## CsHF (C2/m)
PBEsol results
V/N: 22.6 Å^3/atom

## InGa2PSb2 (Cm)
r²SCAN results
V/N: 27.9 Å^3/atom

## Pd3FeCu2 (P4/mmm)
HSE06 results
remark: without LO-TO splitting
highest optical phonon frequency at Γ: 227 1/cm

## Ba2CaRuO6 (I4/m)
PBEsol results
remark: not the ground state
lattice constant a: 5.845 angstrom
c: 8.310 angstrom
density: 5.986 g/cm³
average nearest-neighbor distance: 2.121 angstrom
mean separation ⟨d⟩ between barium and its 12 closest neighbors: 2.935 angstrom

## Rb2NiBr5 (I4mm)
r²SCAN results
V/N: 34.4 Å^3/atom

## Ba3SrTa2O9 (P-3m1)
HSE06 results
ΔEf: -3.08 eV atom⁻¹

## Cu3SbSe4 (I-42m)
r2SCAN+SOC results
DOS near EF (about ±0.2 eV): 0.253 states/eV per atom

## ScZrGe2As2 (P4mm)
WC results
V/N: 18.6 Å^3/atom

## Zr2TiTe6 (C2/m)
rVV10 results
remark: without LO-TO splitting
highest optical phonon frequency at Γ: 224 1/cm

## CaCo2O6 (P-31m)
MACE-MPA-0 (machine-learned potential) results
remark: doubtful: it relaxed to a cell whose proportions differ from the given one's by over 8%
single-crystal elastic constant C44: 34.74 GPa
νH: 0.336
polycrystalline longitudinal sound velocity: 6.017 km/s
transverse sound velocity vt of the polycrystalline aggregate: 2.989 km/s
Debye temperature from elastic constants: 443.8 K

## V2S3 (R-3c), at 2 GPa
HSE06 results
V/N: 14.8 Å^3/atom

## SrCa4CdSe6 (C2/m), -1.2% biaxial strain in the (010) plane
r²SCAN results
lattice constant a: 7.183 angstrom
b: 12.81 angstrom
c: 7.179 angstrom
density: 4.435 g/cm³
average nearest-neighbor distance: 2.895 angstrom
smallest first-neighbour distance of selenium: 2.779 angstrom

## MoZn3 (Pm-3m)
r²SCAN results
lattice constant a: 3.825 angstrom
density: 8.665 g/cm³
average nearest-neighbor distance: 2.705 angstrom

## BaHg2 (Imma)
MN15-L results
DOS near EF (about ±0.2 eV): 0.634 states/eV per atom

## ordered Na2AgBr0.5Cl2.5 (Cmmm)
HSE06 results
computed bandgap energy: 3.12 eV

## ordered In0.25Ga0.5Al0.25As (Pmm2), +2.4% biaxial strain in the (100) plane
PBEsol results
V/N: 24.8 Å^3/atom